Computed values

According to CCSD(T)//ωB97X-D3(BJ), the gas-phase dissociative electron attachment e⁻ + MoCp(NO) → MoCp⁻ + NO (remark: not checked against measurements; some of this molecule's thresholds have a large triples correction; a ground state's spin is unsure) has a thermodynamic threshold energy at 0 K of 2.45 eV.
According to DD-PBE0 on HSE06 geometries, Si on In's site next to a vacancy of P in zinc-blende InP in F-43m (charge +1, spin 1/2, about Cs symmetry, nucleus: Si with 3 P at 2.28 Å, part of the defect and with the most spin) (remark: the isotropic part lacks core polarization) has a Fermi-contact hyperfine coupling a for silicon-29 of -463 MHz and an A$_{dip}$(²⁹Si) (A∥ = A$_{iso}$ + 2A_dip) of -49.2 MHz.
According to r²SCAN+rVV10, the etch step (*Ge)SiH2F + HCl(g) → *GeH + SiH2ClF(g) (HCl breaking the last Si-Ge back bond) on Ge(111), with one H on each top Ge atom (1.25 nm² cell) (remark: not checked against measurements) has an initial-state adsorption energy E$_{ad}$ (negative for binding) of -0.22 eV, an energy of reaction for infinitely separated reactants and products of -0.69 eV, an adsorbed product complex energy with respect to the isolated reactants of -0.88 eV and a desorption energy of the gas-phase product of 0.19 eV.
According to HSE06, polar orthorhombic (Pca21) ZrO2 with C on 3.12% of the anion sites and compensating vacancies on 3.12% of the O sites (stress-free, Zr32C2O60 cell) (remark: not checked against measurements) has a Hill bulk modulus, B$_H$ of 210 GPa and a G$_{VRH}$ of 97 GPa.
According to ωB97M-V//ωB97X-D3(BJ), the gas-phase protolysis Ga(CH3)F2 + HF → GaF3 + CH4 has a ΔH of reaction at 298 K of -53.6 kJ mol⁻¹, a ΔG of reaction at 100 °C and 1 bar of -46.5 kJ mol⁻¹, a ΔG of reaction at 200 °C and 1 bar of -44.7 kJ mol⁻¹, a ΔG of reaction at 300 °C and 1 bar of -42.7 kJ mol⁻¹ and a ΔG of reaction at 400 °C and 1 bar of -40.7 kJ mol⁻¹.
According to r²SCAN+rVV10, the band of the O-H stretch of OH bonded to Hf (one mode per cell) at the reacting site before the step O-H* + SiH3(NSi2H6) → O-SiH3* + disilazane on hydroxylated m-HfO$_2$(-111) (2.3 terminal OH and 2.3 μ-OH per nm²) (1.3 nm² cell) (remark: not checked against measurements) has an infrared intensity I$_⊥$ (per cell, field perpendicular to the surface plane) of 13 km/mol.
According to HSE06 (relaxed in HSE06), oxygen interstitial (O_i) in a-In-Ga-Zn-O with In:Ga:Zn = 1:1:2 (at a site where it rests at charge 0 as a peroxide ion, with O bonded to Zn at 1.97 Å, In at 2.17 Å, and O bonded to Zn at 2.06 Å, Zn at 2.06 Å, Zn at 2.41 Å, Fermi level at the conduction band minimum, against ½O2) (remark: a learned potential made the glass; not checked against measurements, and a related check on crystals missed; one site in one model) has an E$_f$ (q = 0) of 0.82 eV, an E$_f$ (q = -1) of 0.49 eV and an E$_f$ (q = -2) of -0.82 eV.
At the PW6B95-D3(BJ)//ωB97X-D3(BJ) level, the pre-reaction complex of the gas-phase ligand exchange NbH$_2$F$_3$ + BH$_3$ → NbH$_3$F$_2$ + BH$_2$F (singlet) (remark: not checked against measurements) shows a ΔH(298 K) relative to separated reactants of -189.7 kJ mol⁻¹.
At the r2SCAN level, Pd2Si in P-62m (Fe2P-type structure, in tension along [10-10], other stresses relaxed) shows a [-12-10] lateral strain at a longitudinal tensile strain of 1% of -0.3 % and a [-12-10] lateral strain at a longitudinal tensile strain of 2.5% of -0.7 %.
According to r²SCAN+rVV10, a single Na adatom on Pd(111) (remark: this method missed its lab check on barriers; the slab's magnetism may be an artefact) has a hopping diffusion barrier E$_{hop}$ along the lowest-barrier direction of 0.020 eV.
According to rev-vdW-DF2, an ordered monolayer of the carboxylic acid C12H25NO2 (R-COOH → RCOO* + ½ H2, R = 11-aminoundecyl) on uncoated RuAl(110) substrate (5.32 molecules per nm², 2 per cell) (remark: r2SCAN+rVV10's magnetism here may be an artefact) has a number of gauche defects in the chains of 0 per cell, a mean molecule–substrate bond count of 2 per molecule, a mean bond length between adsorbate O and surface Al of 1.89 Å and a mean bond length between adsorbate O and surface Ru of 2.15 Å.
According to transition-state theory on r²SCAN+rVV10, the reaction O-H* + SiCl4 → O-SiCl3* + HCl (first ligand exchange) on chlorinated α-Al$_2$O$_3$(0001) carrying 5.1 terminal Cl and 5.1 μ-OH groups per nm² (1.37 nm² cell) (remark: this method missed its lab check on barriers) has a log10 of the rate constant (s⁻¹) for reaction from the adsorbed state at 300 °C of -15.9 and a log10 of the rate constant (s⁻¹) for reaction from the adsorbed state at 400 °C of -11.9.
According to PBEsol on HSE06 geometries, a Sc–vacancy defect pair (Sc$_{\mathrm{Mg}}$–V$_{\mathrm{Mg}}$) in magnesium oxide in Fm-3m, no. 225 (charge +1, spin 1, about C2v symmetry, nucleus: O with 6 Mg at 2.06 to 2.13 Å, 2.94 Å from the atom with the most spin, mean of 2 alike) (remark: HSE06, which gave the structure, may spread the hole too far) has an isotropic ¹⁷O hyperfine constant A$_{iso}$ of -0.35 MHz, an anisotropic part b of the ¹⁷O hyperfine interaction (A∥ = a$_{iso}$ + 2b) of -2.78 MHz, an e²qQ/h for ¹⁷O of -0.54 MHz and a spin density integrated over the atom's Voronoi cell of 0.036 electrons.
At the LAK on r²SCAN geometries level, Cd-doped Si$_3$Ge (P-4m2, 6.25% of Ge sites substituted, 7.5×10²⁰ cm⁻³) (ordered alloy, periodic array of neutral dopants, at the undoped r2SCAN lattice, no spin-orbit coupling) (remark: not checked against measurements; its carriers are neither clearly free nor bound) shows a doping-induced conduction band edge shift (aligned at the host cores) of 0.094 eV, a fraction of spectral weight preserved at the conduction band edge of 94 %, a percentage contribution of cadmium to the conduction band minimum (CBM) of 2.4 % and a conduction band edge spin splitting (minority minus majority) of 0.012 eV.
At the one-shot HSE06 on r²SCAN+rVV10 orbitals and geometries level, a free-standing (100) film of 6 cation layers cut from polar orthorhombic (Pca21) HfO2 (polar axis c, 1×2 cell, bare, doped with 2 Sc for Hf and 1 O vacancy per 51 Å² cell, dopants in the second cation layer) (remark: not checked against measurements; the k-mesh can miss a band edge) shows an ionization potential (IP) at the face nearest the dopants of 8.14 eV, an ionization energy (IE) on the side opposite the dopants of 8.45 eV, an electron affinity of the surface near the dopants of 2.88 eV, an electron affinity (EA) at the face farther from the dopants of 3.19 eV and a calculated bandgap energy (counting any surface states) of 5.25 eV.
At the RPBE//rev-vdW-DF2 level, the reaction Al(CH3CH(CH2)CH3)3* → Al(CH3CH(CH2)CH3)2* + CH3CH(CH2)CH3* on Al/Ni-terminated NiAl(110) precovered with 1.8 acac per nm² (1.64 nm² cell, acac: acetylacetonate) shows an E$_{TS}$ − E(gas-phase reactant) of 1.98 eV and a transition-state energy relative to that on the clean surface, both referenced to the gas phase of 1.12 eV.
According to HSE06, C on O's site next to a vacancy of O in α-quartz SiO2 in P3221 (net spin 2 μB at charge 0 and 1 μB at charge -1) (remark: the spin is unsure; such energies were too low in their lab check) has an E$_{em}$ for electron capture at q = 0 (vertical, if radiative) of 2.27 eV, a vertical optical ionization energy, electron to the conduction band, initial charge state -1 of 4.63 eV, a vertical photoluminescence energy for hole capture at charge -1 of 3.19 eV and an E$_{opt}$ (vertical), hole photoionization to the valence band from charge 0 of 5.55 eV.
According to HSE06 on r²SCAN geometries, an O atom (bonded to 2 In, 1 Ga and 1 Zn at 1.97 to 2.26 Å) in amorphous In-Ga-Zn oxide (In:Ga:Zn = 4:1:1) (defect-free, quenched sample 7) (remark: such values missed their lab check; a learned potential made the glass) has a C_Q(¹⁷O) of 3.11 MHz.
At the optB88-vdW//rev-vdW-DF2 level, the reaction SiHCl3* → SiHCl2* + Cl* on Si-terminated tetragonal WSi2(112) precovered with 14.5 F per nm² (1.24 nm² cell) (remark: the same calculation in rev-vdW-DF2 missed its lab check on clean surfaces' barriers; the layer has a lower arrangement that the search missed; the surface itself rearranges; counts from the reactant's rearranged layer; the top may be too high, as its layer is in a higher form than the reactant's; may include a further rebuilding of the surface; only an estimate, as no saddle converged) shows an E$_{TS}$ − E(gas-phase reactant) of 1.61 eV.
At the one-shot HSE06 on r²SCAN+rVV10 orbitals and geometries level, a Pca2_1 ZrO$_2$ (011) slab in vacuum (12 cation layers) (polar axis c, bare) (remark: not checked against measurements; includes the effect of the field from its faces' net charge; it may have no barrier to the lower form; only metastable) shows a slab energy in excess of the bulk crystal divided by the total area of both surfaces of 1.777 J m-2 and an energy difference E − E$_m$ (m: bulk monoclinic P21/c phase) of 412.1 meV per cation.
According to ωB97X-D3(BJ), gaseous Zr(OMe)4(OMe2)⁺ (doublet, cation of: (dimethyl ether)tetramethoxozirconium) has a Hirshfeld partial charge on zirconium of 0.81 e, a min. Hirshfeld charge, single OCH3 ligand of -0.15 e, a highest net Hirshfeld charge of any OCH3 ligand of 0.28 e, a Hirshfeld charge of the dimethyl ether ligand of 0.36 e, a Zr Hirshfeld spin population of 0.00 and a min Hirshfeld ρ$_{spin}$(OMe) over individual ligands of 0.00.
According to r²SCAN ΔSCF on r²SCAN+rVV10 geometries, a C atom (in CH3; bonded to 3 H, and to Zn of the surface) of the adsorbed product of the step AlMe3 → AlMe2* + Me* on bare wurtzite ZnO(10-10) surface (coverage 0.75 per nm²) (remark: its lab check passed, but had no case like this; the product may have lower forms) has a C 1s core-level binding energy (CLBE, from the surface's pre-adsorption vacuum level, aligned to one measured peak) of 287.87 eV.
At the HSE06 on r²SCAN geometries level, an O atom (bonded to 1 Ga and 2 Zn at 1.84 to 2.01 Å) in amorphous phase of In-Ga-Zn-O with 1:1:4 cation stoichiometry (defect-free, quenched sample 5) (remark: such values missed their lab check; a learned potential made the glass) shows a C_Q(¹⁷O) of 5.40 MHz.
According to HISS, an N vacancy near the h-BN/monolayer WSe$_2$ interface (1.9 Å into the h-BN from interface 1, at a site bonded to 3 B, Fermi level at the VBM of monolayer WSe2, against N2 molecules) (remark: one site in one model; includes a wider rearrangement of the stack; not converged with the cell's size; not checked against measurements) has an E$_f$ (q = +1) of 6.61 eV and an E$_f$ (q = 0) of 8.52 eV.